Zn5Au (P-62m, No. 189), (10-10)-oriented surface, 4.1 Å film
functional: HSE06
calculated band gap: 0.00 eV

Sn2Ir2Ba (Fddd, No. 70), (010)-oriented surface, 5.8 Å film
functional: HSE06
calculated band gap: 0.00 eV

TlBaSb (P6_3mc, No. 186), (10-10)-oriented surface, 12.6 Å film
functional: r2SCAN
calculated band gap: 0.46 eV

Rb4Hg2O (C2/m)
functional: HISS
calculated band gap: 0.00 eV

VPbAsO6 (P312, No. 149), (11-20)-oriented surface, 5.0 Å film
functional: HISS+SOC
calculated band gap: 4.51 eV

Li3BrI2 (Imm2, No. 44), (010)-oriented surface, 13.1 Å film
functional: HSE06
calculated band gap: 5.37 eV

GaNiMgSr (R3m, No. 160), (11-20)-oriented surface, 8.5 Å film
functional: HSE06
calculated band gap: 0.00 eV

Ag3Li4 (I4/mmm, No. 139)
functional: WC
calculated band gap: 0.00 eV

Ga4Co2Zr3 (C2/m, No. 12), (110)-oriented surface, 14.9 Å film
functional: HSE06
calculated band gap: 0.00 eV

VTaGe (Pnma, No. 62)
functional: HISS
calculated band gap: 0.00 eV

TaYN2 (R-3m, No. 166)
functional: N12
calculated band gap: 0.00 eV

PdNa2H6 (Fm-3m, No. 225), (111)-oriented surface, 8.3 Å film
functional: r2SCAN
calculated band gap: 3.63 eV

NbTa3C (C2/m, No. 12)
functional: r2SCAN+SOC
calculated band gap: 0.00 eV

Ag6LaBa2, thin (10-10)-oriented layer, about 7 Å thick ({11-20} on the underlying hexagonal axes), with Au for the outermost Ag
functional: HSE06
calculated band gap: 0.00 eV

LiCsTeCl6 (P312, No. 149)
functional: ωB97X
calculated band gap: 8.28 eV

Mo3V (Immm, No. 71), (010)-oriented surface, 8.7 Å film
functional: HSE06
calculated band gap: 0.00 eV

AlLuZnSeTe3 (P1, No. 1)
functional: PBEsol+D3(BJ)
calculated band gap: 1.01 eV

ScAl2 (P6/mmm), (11-20) surface, 13.4 Å film
functional: HSE06
calculated band gap: 0.00 eV
experimental value: bulk ScAl2 (C15 (Cu2Mg type), Fd-3m): band gap 0 eV (a metal, no gap)

TlOsO3 (R-3, No. 148), (10-11)-oriented surface, 9.0 Å film
functional: HSE06
calculated band gap: 0.67 eV

SrKSb (P6_3/mmc, No. 194), (11-20)-oriented surface, 11.5 Å film
functional: HISS
calculated band gap: 0.78 eV

Ni4Pd (I4/mmm, No. 139), (110)-oriented surface, 9.0 Å film
functional: HISS
calculated band gap: 0.00 eV

Co4Pt4NiRh5 (Pm)
functional: PBEsol
calculated band gap: 0.00 eV

MgRhSb (F-43m), (110) surface, 8.7 Å film
functional: HISS
calculated band gap: 0.00 eV

MoCo2Si3 (R3m, No. 160), (11-20)-oriented surface, 7.6 Å film
functional: PBEsol
calculated band gap: 0.00 eV

In3TiZr4 (I4/mmm, No. 139), (100)-oriented surface, 6.5 Å film
functional: HSE03
calculated band gap: 0.00 eV

Ru4Zr3Sc (R-3m, No. 166), (10-10)-oriented surface, 6.6 Å film
functional: HSEsol
calculated band gap: 0.00 eV

Ta2AlScO8 (Cmmm, No. 65)
functional: HSEsol
calculated band gap: 3.92 eV

Fe2Sr2BaO6 (I4/mmm, No. 139), (101)-oriented surface, 7.6 Å film
functional: HISS
remark: not the ground state
calculated band gap: 2.75 eV

CdLu, thin (110)-oriented layer, about 13 Å thick, with Pd for the outermost Cd
functional: HSE06
calculated band gap: 0.00 eV

ferroelectric orthorhombic zirconium(IV) oxide
functional: HSE06
calculated band gap: 5.54 eV
experimental value: ZrO2 (phase not stated): band gap 5.8 eV

Sc2SeS (P63/mmc), (11-20) surface, 7.3 Å film
functional: PBEsol
calculated band gap: 0.00 eV

MgTiN2 (R-3m)
functional: HSE06
calculated band gap: 1.28 eV